Calculated properties

At the BEEF-vdW level, Sc2TeS (space group R3m, No. 160) (under biaxial strain of +2% in the (11-20) plane, other dimensions fixed) shows an average band velocity magnitude at EF of 2.517 10⁵ m/s, a total energy per atom referenced to zero strain of 9.270 meV atom⁻¹ and an average in-plane stress (tensile positive) of 3.419 GPa.